We ran r2SCAN on an O atom (bonded to 1 In, 1 Ga and 1 Zn; to 1 In, 1 Ga and 2 Zn without the defect; 2.51 Å from the defect) at an O vacancy (charge 0; the missing O was bonded to 3 In and 1 Ga; nearest metals In at 1.5 Å, In at 2.1 Å, Ga at 2.5 Å, In at 2.8 Å and Ga at 3.5 Å) in InGaZnO4 in the amorphous state (remark: such values missed their lab check; a learned potential made the glass) and found that its ¹⁷O NMR quadrupolar coupling parameter C_Q is 5.61 MHz and its electric field gradient asymmetry parameter is 0.58.